Calculated properties

compound, space group, system, method, remark, result
BeCd3Te4, P-43m, -, PET-MAD-S 1.6 (machine-learned potential), -, K0 42 GPa
Pt₂Pd₈Sn, P1̄, "Sn_Pt× defect, periodic cell with 33 atoms", SOGGA11, -, "near-Fermi-level density of states (DOS, window half-width ≈ 0.4 eV) 1.028 states/eV per atom"
ordered ScSBr₀.₅I₀.₅, Pmm2, -, r2SCAN+D3(BJ), -, theoretical bandgap 2.05 eV
CaIrO3-type magnesium metasilicate, -, "Nb_Si defect, 1-in-12 replacement", DFT (LDA), -, net μ_spin per cell 1.001 Bohr magnetons; maximum site-projected spin moment 0.733 Bohr magnetons
FeSN, Pmn2₁, -, DFT-HSE06, -, "near-Fermi-level density of states (DOS, window half-width ≈ 0.4 eV) 0.020 states/eV per atom; maximum site-projected spin moment 1.006 Bohr magnetons"
K3Ta2PbO9, "P-3m1, No. 164", "substitutional Rb on the K site (site 1 of 2), 1 in 6", vdW-DF-cx, doubtful: it includes the strain energy of another functional's geometry, ΔE_sub 0.21 eV
tolbachite (copper(II) chloride), -, "2D slab, 1-layer", r2SCAN+D3(BJ), -, CBM depth below vacuum 6.29 eV
NaPSe₃, P1̄, -, DFT-PBEsol, -, formation energy per atom -0.41 eV/atom